Computed values

Task: estimate the r²SCAN result for the (110) facet of Ga2Zr3 (P4/mbm) (outermost layer half a plane of Ga, subsurface Zr and, on the other side, outermost layer half a plane of Ga, subsurface Zr2Ga2).
Answer: averaged surface energy E_surf 2.04 J/m² and mean direction-averaged surface stress (tensile positive) 1.2 N/m

Task: estimate the r2SCAN+rVV10 result for the (10-11) facet of In4HgAs4Se (R3m) (outermost layer half a plane of As, subsurface In and Se and, on the other side, outermost layer half a plane of As, subsurface Hg).
Answer: averaged surface energy E_surf 0.77 J/m² and mean direction-averaged surface stress (tensile positive) 0.7 N/m

Q: What does r²SCAN give for the (010) facet of RuYO3 (Pnma) (outermost layer YO, subsurface O and, on the other side, outermost layer O, subsurface Ru)?
A: The averaged surface energy E_surf is 1.72 J/m² and the mean direction-averaged surface stress (tensile positive) is 2.3 N/m.

Task: estimate the r²SCAN result for the (001) facet of tetragonal triuranium silicide (outermost layer USi, subsurface 2 U and, on the other side, outermost layer 2 U, subsurface USi).
Answer: averaged surface energy E_surf 1.62 J/m² and mean direction-averaged surface stress (tensile positive) 2.2 N/m

Task: estimate the r²SCAN result for the (100) facet of ZrSr6O8 (Fm-3m) (outermost layer O, subsurface Sr4O2 and, on the other side, outermost layer Sr2ZrO4, subsurface O).
Answer: averaged surface energy E_surf 0.66 J/m², filled surface-state position with respect to the VB maximum 0.41 eV, surface LUMO depth below the bulk conduction band minimum 0.88 eV and mean direction-averaged surface stress (tensile positive) 1.1 N/m

Task: estimate the r²SCAN result for the (101) facet of Al8Mn4Sc (I4/mmm) (outermost layer Al, subsurface Al and Mn2Al2 and, on the other side, outermost layer ScMn2Al2, subsurface Al).
Answer: averaged surface energy E_surf 1.68 J/m² and mean direction-averaged surface stress (tensile positive) -0.1 N/m

Task: estimate the r²SCAN result for the (101) facet of SnGaPdIrSr (P4/nmm) (outermost layer 2 Sr, subsurface PdGa and, on the other side, outermost layer PdGa, subsurface Ir).
Answer: averaged surface energy E_surf 1.06 J/m² and mean direction-averaged surface stress (tensile positive) 0.9 N/m

Q: What does r²SCAN give for the (0001) facet of Ga2Co3Mn (P-3m1) (outermost layer half a plane of Co, subsurface Ga and Co and, on the other side, outermost layer half a plane of Co, subsurface Ga)?
A: The averaged surface energy E_surf is 1.81 J/m² and the mean direction-averaged surface stress (tensile positive) is 2.2 N/m.

Q: What does r²SCAN give for the (100) surface of Cu3Al (P4/mmm) (ending in CuAl over 2 Cu and, on the other side, ending in 2 Cu over CuAl)?
A: The averaged surface energy E_surf is 1.77 J/m² and the mean direction-averaged surface stress (tensile positive) is 1.4 N/m.

Task: estimate the r²SCAN result for the (110) facet of TiInCuS4 (Imma) (outermost layer half a plane of Cu, subsurface InTiS4).
Answer: averaged surface energy E_surf 0.43 J/m² and mean direction-averaged surface stress (tensile positive) 0.7 N/m

Q: What does r2SCAN+rVV10 give for the (100) facet of anti-Th3P4-type Bi3Tb4 (outermost layer Bi, subsurface 2 Tb and, on the other side, outermost layer 2 Tb, subsurface 2 Bi)?
A: The averaged surface energy E_surf is 1.02 J/m² and the mean direction-averaged surface stress (tensile positive) is 0.6 N/m.

Task: estimate the r2SCAN+rVV10 result for the (01-120) surface of ZnIn4P4S (R3m) (ending in ZnIn4P4S over ZnIn4P4S).
Answer: averaged surface energy E_surf 0.79 J/m² and mean direction-averaged surface stress (tensile positive) 0.6 N/m